Calculations on NaCdSb in Pnma (under biaxial strain of -1.2% in the (100) plane) with SevenNet-0 (machine-learned potential) yield an energy relative to the unstrained cell of 1.124 meV/atom and a mean in-plane stress, positive in tension of -0.536 GPa.